Simulation summary

compound  symmetry  theory  result
tetragonal Mg<sub>2</sub>CoIr<sub>5</sub>B<sub>2</sub>  P4/mbm  r²SCAN, with independent particles  film's extinction coefficient k at 193 nm 1.83; film's refractive index n at 193 nm 1.78; thickness for an optical density of 3 at 193 nm 59 nm
orthorhombic YScAl  Cmcm  r2SCAN  volume 24 Å³ per atom